With HSEsol, we obtain for the (110) surface of La₂Mg (P4/mmm) (10.6 Å film) (remark: doubtful: it includes the strain energy of another functional's geometry) a surface energy of 0.83 J/m².
Calculations on the neutral In vacancy (V(In)) (next to 2 As and 2 P) in ordered InP₀.₄As₀.₂Sb₀.₄ (Cm) (30-atom cell, from the pure elements) with DFT (PBEsol) (remark: doubtful: it includes the strain energy of another functional's geometry) yield a formation energy of 3.50 eV.